DFT (r2SCAN) gives LaCoCuGe2 in I-4m2, tetragonal a colour CIELAB (L*) of 74, a colour CIELAB (a*) of 1, a colour CIELAB (b*) of 2 and a colour CIELAB (C*) of 2.